At the r2SCAN0 level, SnPb₂CaTeS₃ [Pm, monoclinic] (remark: doubtful: it includes the strain energy of another functional's geometry) shows an excess enthalpy over a mechanical mixture of P2/m CaPb₂SnTe₄ and P2/m CaPb₂SnS₄ of 12.80 meV/atom.